- beta-Ga2O3, (Li(Ga)–Hf(Ga)) defect complex, charge +1, spin 1, on the Ga site with 4 O at a mean 1.84 Å and the Ga site with 6 O at a mean 2.00 Å, about C1 symmetry, nucleus: Hf with 6 O at 2.02 to 2.15 Å, part of the defect, 4.85 Å from the atom with the most spin: r²SCAN on HSE06 geometries (remark: the isotropic part lacks core polarization) isotropic hyperfine coupling constant of ¹⁷⁷Hf -0.09 MHz, dipolar ¹⁷⁷Hf hyperfine coupling constant T (A∥ = a_iso + 2T) 0.02 MHz
- HfO2 in Pca21, Al on Hf's site next to N on O's site, charge +1, spin 1/2, on the O site with 3 Hf at a mean 2.10 Å, about C1 symmetry, nucleus: Hf with 6 O at 2.03 to 2.20 Å and 1 N at 2.34 Å, 2.34 Å from the atom with the most spin: r²SCAN on HSE06 geometries (remark: the electron may be partly the host's own; the isotropic part lacks core polarization) isotropic hyperfine coupling constant of ¹⁷⁷Hf -17.0 MHz, dipolar ¹⁷⁷Hf hyperfine coupling constant T (A∥ = a_iso + 2T) -0.66 MHz
- ordered Hf0.5Zr0.5O2 in #7, (Ga(Hf)–Al(Hf)) defect complex, polar orthorhombic phase, Hf and Zr in alternate (001) planes, charge -1, spin 1/2, about C1 symmetry, nucleus: Hf with 7 O at 2.05 to 2.30 Å, 3.59 Å from the atom with the most spin: DD-PBE0 on HSE06 geometries (remark: this charge is never the stable one; the isotropic part lacks core polarization) isotropic hyperfine coupling constant of ¹⁷⁷Hf -7.40 MHz, dipolar ¹⁷⁷Hf hyperfine coupling constant T (A∥ = a_iso + 2T) 0.52 MHz
- theta-Al2O3, (Si(Al)–Hf(Al)) defect complex, charge +1, spin 1/2, on the Al site with 4 O at a mean 1.77 Å and the Al site with 6 O at a mean 1.93 Å, about Cs symmetry, nucleus: Hf with 6 O at 2.03 to 2.25 Å, part of the defect and with the most spin: r²SCAN on HSE06 geometries (remark: hardly checked against measurements for such a metal; this charge is never the stable one; the orbital term is left out, and may be large; the isotropic part lacks core polarization) isotropic hyperfine coupling constant of ¹⁷⁷Hf 231 MHz, dipolar ¹⁷⁷Hf hyperfine coupling constant T (A∥ = a_iso + 2T) -9.13 MHz